{"formula": "YbSi3", "sg": "I4/mmm", "case": "neutral B interstitial, 64-atom cell", "xc": "r2SCAN", "maximum displacement of a host atom from its unrelaxed position [Å]": 0.377}
{"formula": "Au₃Ag₄", "sg": "Immm, No. 71", "xc": "HSE06", "theoretical E_g [eV]": 0.00}
{"formula": "Be₃HgS₄", "sg": "P-43m, No. 215", "xc": "HSE06", "V/N [A^3/atom]": 16.9}
{"formula": "TiV₆Mo₅", "sg": "Cmmm, No. 65", "case": "(010) slab, t_film = 12.9 Å", "xc": "r2SCAN", "theoretical E_g [eV]": 0.00}
{"formula": "Ru₄CuAl₅", "sg": "P4/m, No. 83", "case": "(110) slab, t_film = 9.3 Å", "xc": "HSE06", "theoretical E_g [eV]": 0.00}
{"formula": "V₄Cr₂Mn₃", "sg": "P-3m1, No. 164", "case": "(10-11) slab, t_film = 12.6 Å", "xc": "HSEsol", "work function [eV]": 3.86}
{"formula": "GeSi₇", "sg": "P2/c, No. 13", "case": "neutral Ge self-interstitial, in the silicon-rich limit, using a cell of 32 atoms", "xc": "TPSS", "remark": "doubtful: it includes the strain energy of another functional's geometry", "energy of formation [eV]": 3.34}
{"formula": "double perovskite Ba₂MgUO₆", "case": "K incorporated on the Ba sublattice, site fraction 1/8", "xc": "r²SCAN+D4", "substitution energy E_sub [eV]": 4.57}
{"formula": "Ge₃Sb₂SeTe₅", "sg": "P1, No. 1", "case": "Sn incorporated on the Ge sublattice (site 2 of 3), site fraction 1/9", "xc": "BEEF-vdW", "remark": "doubtful: it includes the strain energy of another functional's geometry", "substitution energy E_sub [eV]": -0.37}
{"formula": "Pt₂Sn₃", "sg": "P6₃/mmc, No. 194", "xc": "HSE06", "DOS within ~0.4 eV of E_F [states/eV per atom]": 0.264}
{"formula": "Rb₂P₂MnS₆", "sg": "P2₁/c, No. 14", "case": "(010) slab, t_film = 18.3 Å", "xc": "PBEsol", "E_surf [J/m²]": 0.13}
{"formula": "V₂MoCr", "sg": "P4/mmm, No. 123", "case": "neutral antisite vanadium on the Mo sublattice, 32-atom host supercell", "xc": "r2SCAN", "avg. 1NN radial relaxation around the defect (+ outward, − inward) [Å]": -0.002, "maximum displacement of a host atom from its unrelaxed position [Å]": 0.036}
{"formula": "MgPb₂S₂Se", "sg": "P3m1, No. 156", "case": "(11-20) slab, t_film = 10.1 Å", "xc": "WC", "ionization potential (IP) [eV]": 4.61}
{"formula": "Ga₂GeTe", "sg": "I-42d, No. 122", "case": "(110) slab, t_film = 4.2 Å", "xc": "LDA", "ionization potential (IP) [eV]": 5.23}
{"formula": "La₂Ag₂Al₃", "sg": "C2/m, No. 12", "case": "Ni incorporated on the Al sublattice (5-fold site), site fraction 1/12", "xc": "PBEsol", "substitution energy E_sub [eV]": 0.33}
{"formula": "MnCo₅", "sg": "P4/mmm, No. 123", "case": "(110) slab, t_film = 5.2 Å", "xc": "PBEsol+DMFT", "highest long-lived on-site d-electron moment in the paramagnetic (PM) phase [μ_B]": 3.812, "largest unscreened (instantaneous) d-shell local moment [μ_B]": 3.912}
{"formula": "SrBiF5", "sg": "C2/c", "xc": "r2SCAN", "theoretical min. direct gap [eV]": 5.160}
{"formula": "TiIr2", "sg": "Cmmm", "xc": "r2SCAN", "V/N [A^3/atom]": 14.6}
{"formula": "Ru3Co2RhAl6", "sg": "Cmmm", "xc": "PBEsol", "remark": "doubtful: it relaxed to a cell whose proportions differ from the given one's by over 8%", "theoretical E_g [eV]": 0.00}
{"formula": "rhombohedral Mn₅Al₈", "case": "Si incorporated on the Mn sublattice (next to 6 Al and 6 Mn), site fraction 1/10", "xc": "r2SCAN", "substitution energy E_sub [eV]": 0.02}
{"formula": "Mg₂Pd₄In₃", "sg": "P-3m1, No. 164", "case": "neutral In monovacancy (14-fold site), 36-site supercell, all Δμ = 0 relative to the elemental phases", "xc": "HSE06", "remark": "doubtful: it includes the strain energy of another functional's geometry", "energy of formation [eV]": 0.73}
{"formula": "Mg₃Hf₃Zr", "sg": "P6₃/m, No. 176", "case": "(0001) slab, t_film = 7.4 Å", "xc": "PBEsol", "DOS within ~0.2 eV of E_F [states/eV per atom]": 0.962}
{"formula": "SnGeSSe", "sg": "Pmmn", "case": "(100) surface, 8.0 Å film", "xc": "HSE06", "theoretical min. direct gap [eV]": 1.319}
{"formula": "BaCaMnTe₃", "sg": "Cmcm, No. 63", "xc": "HISS", "remark": "not the ground state", "theoretical largest eigenvalue gap in the neighborhood of the Fermi level [eV]": 2.439, "theoretical occupied-unoccupied gap [eV]": 2.439, "largest local spin magnetic moment μ_spin [μ_B]": 4.614}
{"formula": "PbCdOCl₂", "sg": "P2₁/c, No. 14", "xc": "HSEsol", "theoretical min. direct gap [eV]": 4.349}
{"formula": "V5Mo4", "sg": "I4/mmm", "case": "(110) surface, 6.4 Å film", "xc": "r2SCAN", "DOS within ~0.2 eV of E_F [states/eV per atom]": 1.136}
{"formula": "Sc₃InGaN₅", "sg": "R3m, No. 160", "case": "neutral interstitial O, 40-atom host supercell", "xc": "SCAN0", "theoretical largest eigenvalue gap in the neighborhood of the Fermi level [eV]": 2.740, "theoretical occupied-unoccupied gap [eV]": 2.740}
{"formula": "LaAgSeTe", "sg": "P2₁/c, No. 14", "case": "Co incorporated on the Ag sublattice, with 25% cobalt", "xc": "B3PW91", "theoretical largest eigenvalue gap in the neighborhood of the Fermi level [eV]": 1.363, "theoretical occupied-unoccupied gap [eV]": 1.363, "net magnetic moment of the simulation cell (spin only) [μ_B]": 2, "largest local spin magnetic moment μ_spin [μ_B]": 1.901}
{"formula": "VH₄O₂I₂", "sg": "C2/m, No. 12", "xc": "PBEsol", "density ρ [g/cc]": 3.499, "average nearest-neighbour interatomic distance [Å]": 1.447, "length of lattice vector b [Å]": 9.025, "lattice parameter c [Å]": 4.066, "I–neighbour distance averaged over the 2 closest atoms [Å]": 2.499}
{"formula": "Au₈Ag₃In₂", "sg": "Cmmm, No. 65", "case": "neutral antisite Au on the Ag sublattice (12-fold site), 26-atom host supercell", "xc": "BEEF-vdW", "DOS within ~0.4 eV of E_F [states/eV per atom]": 0.314}
{"formula": "Au₈Ag", "sg": "I4/mmm, No. 139", "case": "(110) slab, t_film = 12.2 Å", "xc": "r2SCAN", "E_surf [J/m²]": 1.02}
{"formula": "AlB2-type MnB₂", "case": "Cu incorporated on the Mn sublattice, site fraction 1/8", "xc": "PBEsol", "DOS within ~0.4 eV of E_F [states/eV per atom]": 0.331, "spin polarization around the Fermi energy [%]": 18.49, "net magnetic moment of the simulation cell (spin only) [μ_B]": 3.859, "largest local spin magnetic moment μ_spin [μ_B]": 2.334}